BEEF-vdW on rescaled rev-vdW-DF2 geometries gives subsurface interstitial N under the Si-terminated C54-TiSi2(111) surface (axes a < b < c, the most weakly bound atom of an adsorbed layer of 4.4 N atoms/nm² (3 per cell), with the others left on the surface, most stable site up to 2.15 Å deep) (remark: the same calculation in rev-vdW-DF2 missed its lab check on pure metals; the clean surface is partly reconstructed) a ΔE relative to on-surface N of 1.11 eV. r²SCAN+rVV10 on rescaled rev-vdW-DF2 geometries predicts that subsurface N_i in Rh(111) (least tightly bound of 6 adsorbed N per cell (10.6 per nm²), incorporated at its most favorable site up to 2.15 Å into the slab, with the others kept on the surface) (remark: the same calculation in rev-vdW-DF2 missed its lab check on pure metals; the slab may have a lower magnetic state; reference state: metastable, as a structure with two adatoms bonded lies lower) has a ΔE relative to on-surface N of -0.18 eV. BEEF-vdW on rescaled rev-vdW-DF2 geometries gives subsurface N_i in Ir(111) (least tightly bound of 6 adsorbed N per cell (10.3 per nm²), incorporated at its most favorable site up to 2.15 Å into the slab, with the others kept on the surface) (remark: the same calculation in rev-vdW-DF2 missed its lab check on pure metals; reference state: metastable, as a structure with two adatoms bonded lies lower) a ΔE relative to on-surface N of 0.82 eV. BEEF-vdW on rescaled rev-vdW-DF2 geometries predicts that subsurface interstitial N under the Al-terminated RuAl(100) surface (the most weakly bound atom of an adsorbed layer of 9.8 N atoms/nm² (7 per cell), with the others left on the surface, most stable site 2.15 to 4.3 Å deep) (remark: the same calculation in rev-vdW-DF2 missed its lab check on pure metals) has a ΔE relative to on-surface N of 1.51 eV.